Computed values

At the SevenNet-l3i5 (machine-learned potential) level, KNaCs2Se2 (P4mm) shows a lowest optical phonon at the zone centre (negative if imaginary) of -66.54 cm⁻¹.